intragranular diffusion of Co in bulk Cu was studied in RPBE (remark: the same calculation in r2SCAN missed its lab check), where its substitutional cobalt energy relative to the most stable cobalt state there equals 0.00 eV and its energy of the Co–vacancy pair on the Cu lattice sites above the Co ground-state configuration there equals 1.00 eV.

Within RPBE, Co diffusion along the coincidence interface of Cu(111) with N-terminated wurtzite AlN(000-1) (13:9 lattice match, 13.9° rotation, strains of -2.2% and -2.2% in AlN) (remark: the same calculation in r2SCAN missed its lab check; an idealized interface; the cell's two interfaces act on each other across the thin layer) is found to have a substitutional cobalt energy relative to the most stable cobalt state there of 0.00 eV, an energy of the Co–vacancy pair on the Cu lattice sites above the Co ground-state configuration there of 0.14 eV and a relative energy of the Co interstitial or interstitialcy, referenced to the most stable Co state there of 0.18 eV.